Computed values

O_i in a-In-Ga-Zn-O (In:Ga:Zn = 3:1:1), mean value over the sites by DD-PBE0 + transition-state theory with r²SCAN prefactors (remark: a learned potential made the glass; not checked against measurements; it may sooner change its charge at most sites; a lower hop is often missed) -> log10 of the lowest-barrier hop rate per second, charge 0, O-O bond passing to another pair of O, at 100 °C -5.8, log10 of the lowest-barrier hop rate per second, charge 0, O-O bond passing to another pair of O, at 250 °C -0.3, log10 of the lowest-barrier hop rate per second, charge 0, O-O bond passing to another pair of O, at 400 °C 2.8